Simulation summary

hybrid DFT (HSE06) run on tetragonal Ir2AuZn3(110) surface [P4/mmm], d_slab = 4.4 Å finished: calculated energy gap = 0.00 eV
r²SCAN+rVV10 run on rhombohedral Hf2Nb2TiC5 [R3m], tantalum on the titanium site (Ta_Ti), 1 in every 4 substituted finished: substitution energy = 0.23 eV
DFT (PBEsol) run on MAX-phase Nb2GaC, silicon on the gallium site (Si_Ga), 1 in every 8 substituted finished: substitution energy = -0.06 eV
hybrid DFT (HSE06) run on orthorhombic TaV2Ge6 [C222], hafnium on the vanadium site (Hf_V), 1 in every 8 substituted finished: density of states within about 0.4 eV of the Fermi energy = 0.317 states/eV per atom